First-principles data

formula	symmetry	system	theory	remark	result
beta-Si3N4	P63/m	vacancy of N next to a vacancy of Si, on the N site with 3 Si neighbours at a mean 1.74 Å, net spin 0 μB at charge -1 and 1 μB at charge -2, in a metastable form at charge -2	HSE06 hybrid DFT	a lower electronic state was found; one charge is never the lowest (negative U); such values missed their lab check	ΔE_rel at q = -1, initial geometry q = -2 2.48 eV; ΔE_rel at q = -2, initial geometry q = -1 2.99 eV
wurtzite GaN	P63mc	Cd on Ga's site next to Si on Ga's site, net spin 1 μB at charge +1 and 0 μB at charge 0	r2SCAN meta-GGA	one charge would lose its carrier to a band; depends on the cell's size; such values missed their lab check	ΔE_rel at q = +1, initial geometry q = 0 0.18 eV; mean number of phonons emitted (Huang–Rhys factor) on relaxing in charge state +1 from the charge 0 geometry 2.8; effective phonon energy ħΩ in charge state +1, along the +1/0 configuration coordinate 29 meV; ΔE_rel at q = 0, initial geometry q = +1 0.20 eV; mean number of phonons emitted (Huang–Rhys factor) on relaxing in charge state 0 from the charge +1 geometry 3.1; effective phonon energy ħΩ in charge state 0, along the +1/0 configuration coordinate 39 meV
4H-SiC	P63mc	Ir on Si's site, on the hexagonal site of Si, net spin 0 μB at charge +1 and 1 μB at charge 0	r2SCAN meta-GGA	such values missed their lab check	ΔE_rel at q = +1, initial geometry q = 0 0.27 eV; mean number of phonons emitted (Huang–Rhys factor) on relaxing in charge state +1 from the charge 0 geometry 3.5; effective phonon energy ħΩ in charge state +1, along the +1/0 configuration coordinate 68 meV; ΔE_rel at q = 0, initial geometry q = +1 0.28 eV; mean number of phonons emitted (Huang–Rhys factor) on relaxing in charge state 0 from the charge +1 geometry 3.5; effective phonon energy ħΩ in charge state 0, along the +1/0 configuration coordinate 69 meV
monoclinic InGaZnO₄	P2/m, monoclinic	vacancy on the O sublattice paired with H in an interstitial position (V_O–Hᵢ), ordered cation arrangement, at the O site with 1 Ga and 3 In nearest neighbours, mean distance 2.15 Å, net magnetization 0 μB in charge state +3 and 1 μB in charge state +2, metastable structure in charge state +2	HSE06 hybrid DFT	one charge is never the lowest (negative U); the pair isn't bound at some charges; an unsure charge correction; from an extrapolated curve; such values missed their lab check	ΔE_rel at q = +2, initial geometry q = +3 0.69 eV; mean number of phonons emitted (Huang–Rhys factor) on relaxing in charge state +2 from the charge +3 geometry 28